Simulation summary

compound & symmetry & system & functional & remark & result \\
\hline
GePb$_3$C$_3$Sn & Amm2, orthorhombic & - & LDA & doubtful: it includes the strain energy of another functional's geometry & energy of formation 1.23 eV per atom \\
SrHOI & P6$_3$mc, hexagonal & - & GGA-PBEsol & - & volume 21.9 Å³ per atom \\
LiHfPtTl & F-43m & - & LDA & - & mean electron mass 1.39 electron masses \\
HgF & I4/mmm & - & r2SCAN+rVV10 & without LO-TO splitting & top optical phonon 340 cm⁻¹ \\
In$_3$NPAs & P3m1, trigonal & at 4 GPa & GGA-PBEsol & - & density of states within about 0.2 eV of the Fermi level 0.117 states/eV per atom \\
PdSbSe & Pmn2$_1$, orthorhombic & - & rev-vdW-DF2 & - & density of states within about 0.2 eV of the Fermi level 0.499 states/eV per atom \\
ScInGa$_2$N$_4$ & I-4, tetragonal & on the lattice of YInGa2N4 & mBEEF & - & calculated smallest direct gap 2.066 eV \\
CaCu$_4$P$_2$ & R-3m, rhombohedral & - & GGA-PBEsol & - & bulk modulus 105 GPa \\
SrPt3In2 & P6/mmm & on the lattice of SrPt3Al2 & HISS & doubtful & density of states within about 0.2 eV of the Fermi level 0.253 states/eV per atom \\
Ba$_2$Ca$_2$As$_2$O & I4/mmm, tetragonal & - & r²SCAN & - & volume 27.0 Å³ per atom \\
Cu$_3$TaS$_2$Te$_2$ & Cmm2, orthorhombic & - & LDA & - & calculated smallest direct gap 1.647 eV \\
RbLaPbF$_6$ & P3, trigonal & - & r²SCAN & - & hole mass (harmonic mean over directions) 4.016 m_e \\
Sr3SeTe2 & P-3m1 & - & TASK & - & mean electron mass 0.36 electron masses \\
Be2Cd3Te5 & I-4m2 & - & r²SCAN & - & hole mass (harmonic mean over directions) 0.268 m_e \\
CaCuGa6 & P4/mmm & - & MACE-MPA-0 (machine-learned potential) & - & elastic constant C44 24.19 GPa; Poisson's ratio (Hill average) 0.314; longitudinal speed of sound in a polycrystal 3.885 km/s; transverse speed of sound in a polycrystal 2.024 km/s; elastic Debye temperature 252.7 K \\
Ca$_2$Sn$_3$O$_8$ & C2/m, monoclinic & -2% uniaxial strain along [010] & optB88-vdW & - & energy relative to the unstrained cell 2.927 meV/atom; uniaxial stress, positive in tension -3.277 GPa \\